revPBE+D3(BJ) gives ordered Ga0.5Al1.5O3 in R-3, rhombohedral (R-3-ordered, unlike-pair fraction 12%) (remark: doubtful: it includes the strain energy of another functional's geometry) an energy relative to the R3 order of 1.531 meV/atom.